DFT results

We ran r²SCAN on ScIrAl (space group P-62m, No. 189) and found that its nearest-neighbour bond length d(Ir–Al) is 2.56 Å and its nearest-neighbour bond length d(Sc–Ir) is 2.79 Å.
When Cs2NaTbF6 (space group Fm-3m) is calculated with r²SCAN, the nearest-neighbour bond length d(Tb–F) is 2.19 Å, the nearest-neighbour bond length d(Na–F) is 2.33 Å and the nearest-neighbour bond length d(Cs–F) is 3.20 Å.